Simulation summary

monoclinic AgCu₄Al₅ in Cm, No. 8 by EAM (force field) (remark: doubtful: it relaxed to a cell whose proportions differ from the given one's by over 8%; without LO-TO splitting) -> highest optical phonon frequency at Γ 304 cm-1